At the PBEsol level, wurtzite AlAs (P63mc) (+2.4% uniaxial strain along [0001], other dimensions held) shows an E(ε) − E(0) of 5.811 meV per atom and a longitudinal stress in uniaxial tension (+) or compression (−) of 3.362 GPa.
According to DD-RSH-CAM, PoAl₂S₄ (I4/m, #87) has a calculated E_gap of 2.92 eV.